Computed values

RPBE run on a single Ru adatom on Cu(100) with a quarter monolayer of S (remark: the same calculation in r2SCAN+rVV10 missed its lab check on metal adatoms; functionals disagree on its spin; the added element's arrangement is assumed) finished: atomic adsorption energy with respect to the isolated atom (negative means binding) = -3.761 eV